Compound & System & Theory & Remark & Result \\
\hline
thermal-mode ALD of Ti$_{5}$Si$_{3}$, step 1 Ti(C$_{6}$H$_{6}$)$_{2}$, step 2 SiH$_{2}$Cl$_{2}$, on the Ti$_{5}$Si$_{3}$(0001) growth surface with both Si and Ti in the terminating layer & doses: 10 Pa for 2 s then 100 Pa for 10 s, with 5 s purges & a mean-field microkinetic model on r2SCAN+rVV10//rev-vdW-DF2 (worse than guessing on published processes) & this model missed its lab check; growth from the precursor alone may be false; the model has no sink for the precursor's carbon, so any that stays limits growth; some by-products' volatility is assumed; no growth of Ti5Si3; that may be false, as this functional puts deposition too far uphill & net growth per cycle (GPC) of Si at 300 °C -0.088 atoms/nm²; net growth per cycle (GPC) of Ti at 300 °C -0.15 atoms/nm² \\
thermal ALD of TiSi2 on Si/Ti-terminated C54-TiSi2(131) (axes a < b < c) from TiCl4, then SiCl4, then H2 & doses: 10 Pa for 2 s then 100 Pa for 10 s then 100 Pa for 10 s, with 5 s purges & a mean-field microkinetic model on RPBE//rev-vdW-DF2 (worse than guessing on published processes) & this model missed its lab check; some by-products' volatility is assumed; etching; that may be false, as this functional puts deposition too far uphill; the amount may depend on the film's assumed reach & net growth per cycle (GPC) of Si at 400 °C -5.9 atoms/nm²; net growth per cycle (GPC) of Ti at 400 °C -2.9 atoms/nm² \\